Simulation summary

- ScIrS3 (R-3): DD-r²SCANH with spin-orbit coupling excess of the smallest direct bandgap over the fundamental bandgap at the DD-r2SCANH level 0.17 eV
- 2H-MoTe₂ (#194): DD-r²SCANH with spin-orbit coupling excess of the smallest direct bandgap over the fundamental bandgap at the DD-r2SCANH level 0.07 eV
- orthorhombic KLiC₂ (#62): DD-r²SCANH excess of the smallest direct bandgap over the fundamental bandgap at the DD-r2SCANH level 0.20 eV
- RbAuH3 (I4/mmm): DD-r²SCANH with spin-orbit coupling excess of the smallest direct bandgap over the fundamental bandgap at the DD-r2SCANH level 0.02 eV
- triclinic BaCaMgWN₄ (#2): DD-r²SCANH with spin-orbit coupling excess of the smallest direct bandgap over the fundamental bandgap at the DD-r2SCANH level 0.00 eV
- rhombohedral LiSbP₂S₆ (#146): DD-r²SCANH with spin-orbit coupling excess of the smallest direct bandgap over the fundamental bandgap at the DD-r2SCANH level 0.50 eV
- triclinic Cs₄Te₃SeS₂ (#1): DD-r²SCANH with spin-orbit coupling excess of the smallest direct bandgap over the fundamental bandgap at the DD-r2SCANH level 0.05 eV
- trigonal GaAlSi₂As₂ (#156): DD-r²SCANH with spin-orbit coupling excess of the smallest direct bandgap over the fundamental bandgap at the DD-r2SCANH level 0.35 eV
- LiGa3As2Se2 (P-4m2): DD-r²SCANH with spin-orbit coupling excess of the smallest direct bandgap over the fundamental bandgap at the DD-r2SCANH level 0.00 eV
- ZnAl2SnN4 (Pc): DD-r²SCANH with spin-orbit coupling excess of the smallest direct bandgap over the fundamental bandgap at the DD-r2SCANH level 0.00 eV
- tetragonal BiScO₄ (#113): DD-r²SCANH with spin-orbit coupling excess of the smallest direct bandgap over the fundamental bandgap at the DD-r2SCANH level 0.00 eV
- orthorhombic BeGeN₂ (#33): DD-r²SCANH with spin-orbit coupling excess of the smallest direct bandgap over the fundamental bandgap at the DD-r2SCANH level 0.00 eV
- cubic In₄AsP₃ (#215): DD-r²SCANH with spin-orbit coupling excess of the smallest direct bandgap over the fundamental bandgap at the DD-r2SCANH level 0.00 eV
- monoclinic Cs₃KRe₂N₆ (#8): DD-r²SCANH with spin-orbit coupling excess of the smallest direct bandgap over the fundamental bandgap at the DD-r2SCANH level 0.07 eV
- Ga3WMo3Se11 (P321): DD-r²SCANH with spin-orbit coupling excess of the smallest direct bandgap over the fundamental bandgap at the DD-r2SCANH level 0.13 eV
- RbVWO6 (Cc): DD-r²SCANH with spin-orbit coupling excess of the smallest direct bandgap over the fundamental bandgap at the DD-r2SCANH level 0.27 eV
- triclinic Tl₅VO₅ (#1): DD-r²SCANH with spin-orbit coupling excess of the smallest direct bandgap over the fundamental bandgap at the DD-r2SCANH level 0.05 eV
- rhombohedral PbGeF₆ (#148): DD-r²SCANH with spin-orbit coupling excess of the smallest direct bandgap over the fundamental bandgap at the DD-r2SCANH level 0.32 eV
- tetragonal AlAsO₄ (#109): DD-r²SCANH with spin-orbit coupling excess of the smallest direct bandgap over the fundamental bandgap at the DD-r2SCANH level 0.00 eV
- ZnBe3Te4 (I-42m): DD-r²SCANH with spin-orbit coupling excess of the smallest direct bandgap over the fundamental bandgap at the DD-r2SCANH level 0.00 eV
- β-Na₂S₂: DD-r²SCANH excess of the smallest direct bandgap over the fundamental bandgap at the DD-r2SCANH level 0.00 eV
- tetragonal CaZnF₄ (#88): DD-r²SCANH with spin-orbit coupling excess of the smallest direct bandgap over the fundamental bandgap at the DD-r2SCANH level 0.00 eV
- orthorhombic K₂HgCl₄ (#55): DD-r²SCANH with spin-orbit coupling excess of the smallest direct bandgap over the fundamental bandgap at the DD-r2SCANH level 0.28 eV
- tetragonal AgAl₂SbTe₂ (#119): DD-r²SCANH with spin-orbit coupling excess of the smallest direct bandgap over the fundamental bandgap at the DD-r2SCANH level 0.00 eV